* HfS₂ (P-3m1) with 2.08% Re substitution for Hf (3.1×10²⁰ cm⁻³), bulk layered host at its undoped r2SCAN+rVV10 lattice constants, regularly spaced neutral dopants, without spin-orbit effects: TASK on r2SCAN+rVV10 geometries (remark: not checked against measurements) Re d-band center (minority spin, in the conduction band) relative to the valence band maximum 1.98 eV, onset of the minority-spin Re d-derived conduction-band states above the VBM 1.81 eV, highest energy of the minority-spin Re d-like states in the conduction band above the top of the valence band 2.05 eV, filling of the minority-spin CB level with Re d character 0.0 %, Re-projected weight of the minority-spin Re d level within the conduction band 45 %